When the initial uptake of bis(tert-butylimido)bis(dimethylamido)molybdenum with no inhibitor on clean C54-type TiSi2(001) in comparison with amorphous SiO2 at a surface OH concentration of 4.1 per nm² (precursor at 10 Pa) is calculated with transition-state theory on r2SCAN+rVV10 (no better than guessing on published processes) (remark: this method missed its lab check on sticking probabilities; first steps on ideal surfaces, not a film's selectivity; one patch of a glass that a learned potential made; the slab has a lower form; this approach missed its lab check on selectivity; uptake on SiO2 may be too high; uptake on TiSi2(001) may be too high), the log₁₀ of the uptake-rate ratio of TiSi2(001) to SiO2 at 150 °C is 0.0, the log₁₀ of the uptake-rate ratio of TiSi2(001) to SiO2 at 250 °C is 0.0 and the log₁₀ of the uptake-rate ratio of TiSi2(001) to SiO2 at 350 °C is 0.0.